* SiGeO<sub>4</sub> (Cmmm), neutral germanium vacancy (V<sub>Ge</sub>), 24-atom cell, chemical potentials of the pure elements: PBEsol+D3 (remark: doubtful: it includes the strain energy of another functional's geometry) defect formation enthalpy ΔH<sub>f</sub> 10.41 eV
* Au<sub>3</sub>Cu (110) surface (P4/mmm), film thickness 6.1 Å: rev-vdW-DF2 computed electronic band gap 0.00 eV [lab value: bulk Au3Cu (ordered L1_2, Pm-3m): band gap 0 eV (metallic, no gap)]
* NiCu, slab cut parallel to the (11-20) plane, t<sub>film</sub> ≈ 7 Å, surface ∥ parent {110}_cubic, outermost Cu → Pt: DFT (LDA) vacuum work function 5.38 eV
* VFe<sub>2</sub>Sn (Fm-3m), neutral tin-on-iron antisite (Sn<sub>Fe</sub>), 32-site supercell: DFT-PBEsol (remark: not the ground state) density of states N(E) averaged over approximately E<sub>F</sub> ± 0.4 eV 0.976 states/eV per atom, electron spin polarization in an energy window around E<sub>F</sub> 36.22 %, total spin moment per cell 9.367 μB, maximum site-projected spin moment 1.222 μB
* MgSnCTe (R3m): DFT-PBE cell volume per atom 23.4 A^3/atom
* rhombohedral Al<sub>4</sub>C<sub>3</sub> (11-20) surface, film thickness 8.4 Å: DFT-PBEsol (remark: doubtful: it includes the strain energy of another functional's geometry) E<sub>surf</sub> 1.99 J/m²
* MnFe<sub>2</sub>Co<sub>2</sub> (Immm): DFT-PBEsol (remark: doubtful) formation energy 0.03 eV atom⁻¹
* GeSb<sub>2</sub>S<sub>2</sub>Te<sub>2</sub> (R3m), 2D sheet, 2L: rVV10 (remark: doubtful) E<sub>vac</sub> − E<sub>VBM</sub> 6.37 eV
* WN (P6<sub>3</sub>/mmc), neutral tungsten vacancy (V<sub>W</sub>) (site 2 of 2), 32-site supercell: DFT-PBEsol mean radial shift ⟨Δr⟩ of the defect's first neighbours (negative if inward) -0.004 Å, greatest distance moved by any host atom 0.102 Å
* Ba<sub>2</sub>SrPt<sub>3</sub>Sb<sub>3</sub> (R32): DFT-PBEsol calculated density 8.651 g/cm^3, mean nearest-neighbour distance 2.906 Å, lattice parameter a 7.838 Å, c 14.21 Å, average nearest-neighbor distance around Ba (CN = 12) 3.527 Å, average nearest-neighbor distance around Sr (CN = 12) 3.524 Å
* Ta3NbO10 (Pm): DFT-PBEsol lattice parameter a 6.789 Å, cell length b 3.861 Å, c 7.685 Å
* In<sub>5</sub>NAs<sub>4</sub> (Cm), neutral indium self-interstitial (In<sub>i</sub>), 30-atom cell, chemical potentials of the pure elements: DFT-r2SCAN (remark: doubtful: a reported test of magnetic order or of stability may not show what is said of it) defect formation enthalpy ΔH<sub>f</sub> -0.33 eV
* Sr<sub>2</sub>ZrTiO<sub>6</sub> (Fm-3m): DFT (LDA) (remark: doubtful: the cell and its end members may not have kept one structure) enthalpy of mixing ΔH<sub>mix</sub> from the Pm-3m end members SrTiO<sub>3</sub> and SrZrO<sub>3</sub> 0.941 meV/atom
* Li<sub>3</sub>AlGa<sub>2</sub>S<sub>6</sub> (C2): PBE+D3(BJ) ⟨ε<sub>∞</sub>⟩ 5.495
* NaCl-type CeS (110) surface, film thickness 16.1 Å: DFT-PBE computed electronic band gap 0.00 eV [lab value: bulk CeS (cubic, Fm-3m): band gap 0 eV (metallic, no gap)]
* TiZrCN (R3m), tin incorporated on the titanium sublattice (Sn<sub>Ti</sub>), with 25% tin: DFT (LDA) density of states N(E) averaged over approximately E<sub>F</sub> ± 0.4 eV 0.301 states/eV per atom